DFT results

Cs2Al2P2O9 [P-1], neutral O vacancy (site 4 of 5), 45-atom cell / LDA / calculated width of the largest electronic gap close to E_F: 3.768 eV / calculated HOMO-LUMO energy gap ΔE_HL: 3.768 eV
Au2GaSrZn [No. 119], (100) surface plane, d_slab = 8.6 Å / HSE06 / WF: 3.50 eV
Ba2SrCaO4 [P2/m], neutral Ba vacancy (site 1 of 2), 32-atom cell / r2SCAN / mean radial displacement of the defect's first coordination shell (positive outward): 0.296 Å / maximum atomic displacement in the host lattice: 0.360 Å
CuAgGeS3 [P1] / PBEsol+D3(BJ) (remark: doubtful: it includes the strain energy of another functional's geometry) / mixing energy relative to Cu2GeS3 and Ag2GeS3 in the Cc structure: 6.822 meV/atom